compound, system, method, remark, barrier of the easiest single hop [eV], solution energy at the easiest hop's saddle (against bulk Pt) [eV]
Pt_i in amorphous TiSi, "relaxed from the largest voids, site-averaged", r2SCAN, this method missed its lab check; a learned potential made the glass; single hops understate the barrier to diffusion, 1.44, 0.09